Within r2SCAN, dissolved Mo in TiN (space group Fm-3m) (rich limits set by the pure elements or spontaneous vacancies, ignoring other compounds) (remark: not checked against measurements) is found to have a Q_int (equilibrium, Ti-rich, from the most stable site) of 9.65 eV and a Q_int (equilibrium, N-rich, from the most stable site) of 11.86 eV. Within optB86b-vdW on r2SCAN geometries, dissolved Co in Ti5Si3 (space group P63/mcm) (rich limits set by the pure elements or spontaneous vacancies, ignoring other compounds) (remark: not checked against measurements) is found to have a Q_int (equilibrium, Ti-rich, from the most stable site) of 0.95 eV and a Q_int (equilibrium, Si-rich, from the most stable site) of 1.18 eV.